First-principles data

Rh(PF3)4(a) → Rh(PF3)3(a) + PF3(a) on the rhodium (111) surface
functional: optB88-vdW//rev-vdW-DF2
remark: the same calculation in rev-vdW-DF2 missed its lab check
energy barrier for the surface reaction from the adsorbed initial state: 0.10 eV